When Zr₂Hf₃N₄ [C2/m] is calculated with PBEsol, the mean atomic volume is 12.8 Å3/atom.
We ran PBEsol on TiLi₂Ag₂S₄ [Aem2] and found that its formation energy from the elements is -0.91 eV atom⁻¹.
When CaAt2 [P-3m1] (+1% biaxial strain in the (0001) plane) is calculated with r2SCAN+rVV10, the electron effective mass m* is 0.21 m_0.
We ran PET-OMat-S (machine-learned potential) on Sn₂Co₄CuMn [P4/mmm] (ε_biax = +1.5% in the (001) plane, all other strains zero) and found that its strain energy is 5.336 meV/atom and its ⟨σ∥⟩ (tension positive) is 4.125 GPa.
We ran rev-vdW-DF2 on VZrMoS₆ [P3m1] and found that its mean atomic volume is 18.7 Å3/atom.
We ran HSE06@PBE on Al₄GaB₃P₈ [Cm] and found that its calculated band gap is 1.49 eV.
We ran r2SCAN on Sn₃Te [I-4] (remark: doubtful: this method may have relaxed the cell to another structure than the given one) and found that its D(E) averaged from about 0.4 eV below to about 0.4 eV above EF is 0.338 states/eV per atom, its elastic modulus C11 is 24.30 GPa, its elastic modulus C12 is 1.05 GPa, its elastic modulus C13 is 5.24 GPa, its elastic modulus C33 is 25.78 GPa and its elastic modulus C44 is -0.71 GPa.
We ran r2SCAN on KNaSr2Cl6 [R3] (+2.25% uniaxial strain along [11-20]) and found that its electron effective mass m* is 0.45 m_0.
When GaAgSe₂ [P4₂/m] is calculated with PBEsol, the electron effective mass m* is 0.84 m_0.
We ran rev-vdW-DF2 on InAlCr₂Se₆ [Cm] (FM) and found that its largest local spin magnetic moment μ_spin is 2.967 μ_B.
We ran TPSS on CrMo₂W₂C₅ [Amm2] and found that its D(E) averaged from about 0.2 eV below to about 0.2 eV above EF is 0.207 states/eV per atom.
We ran AM05 on InSnBi [Pnma] (+0.5% biaxial strain in the (010) plane) and found that its D(E) averaged from about 0.4 eV below to about 0.4 eV above EF is 0.535 states/eV per atom.
When Chevrel-phase Mo₃Te₄ is calculated with r2SCAN, the calculated band gap is 0.00 eV. In experiments on Mo3Te4 (R-3), the band gap is 0 eV (hR15, a metal, no gap).
We ran PBEsol on Ag₂Si₃ [P-3m1] and found that its mean atomic volume is 17.8 Å3/atom.
When Ga₂ZnCu [Cmcm] is calculated with PBEsol, the bulk modulus B is 89 GPa.
When Cd4SSe2Te [P-4m2] is calculated with HSE06, the a-axis lattice constant is 4.386 Å, the lattice parameter c is 12.29 Å, the theoretical density is 5.387 g cm⁻³, the average nearest-neighbor distance is 2.653 Å, the distance from cadmium to the closest atom in its first coordination shell is 2.583 Å and the distance from Cd to its farthest first-shell neighbor is 2.803 Å.
We ran r2SCAN+rVV10 on AlPtTa₆ [Pm-3] and found that its D(E) averaged from about 0.2 eV below to about 0.2 eV above EF is 1.084 states/eV per atom.
When Rh₂YB₂C [I4/mmm] (P = 20 GPa) is calculated with r2SCAN, the mean atomic volume is 11.3 Å3/atom.
When PdFeSe₄ [P-1] is calculated with PET-OMat-S (machine-learned potential), the Hill shear modulus is 47.18 GPa, the isotropic Young's modulus in the Voigt–Reuss–Hill (VRH) scheme is 121.5 GPa, the max. Γ phonon freq. (computed cell) is 257.0 cm-1, the E − E(P21/c ordering) is 5.448 meV/atom, the Poisson's ratio (Voigt–Reuss–Hill average) is 0.288 and the longitudinal sound speed in the polycrystalline material is 4.672 km s⁻¹.
We ran PBEsol on Ga₁₀NiLa₂ [I4/mmm] (under biaxial strain of +1% in the (100) plane) and found that its mean atomic volume is 18.6 Å3/atom.
When Pt₂NiCo₄Ru [R-3m] is calculated with r2SCAN, the D(E) averaged from about 0.2 eV below to about 0.2 eV above EF is 0.918 states/eV per atom and the largest local spin magnetic moment μ_spin is 2.170 μ_B.
When Mg4Ce2PtCu [Amm2] is calculated with HSE06, the calculated band gap is 0.00 eV.
We ran PBEsol on ErP [P6₃/mmc] and found that its theoretical density is 7.382 g cm⁻³, its average nearest-neighbor distance is 2.819 Å, its a-axis lattice constant is 3.871 Å, its lattice parameter c is 6.873 Å and its mean Er-site bond distance (CN = 8) is 2.973 Å. Experiment gives ErP (Fm-3m) a density of 7.472 g/cm³ (X-ray).
We ran PBEsol on PdNiGe₂ [P2₁/m] and found that its calculated band gap is 0.00 eV.